Computed values

[r²SCAN+D4] Sb8Te3 [R-3m, No. 166], (0001) face: E_surf = 0.2 J m-2
[r²SCAN+rVV10] cadmium indium sulfide (CdIn2S4) [I-4, No. 82]: density ρ = 4.38 g/cm^3, cohesive energy = 3.46 eV/atom [measured: CdIn2S4 (cadmoindite, Fd-3m): density = 4.85 g/cm³ (given as specific gravity)]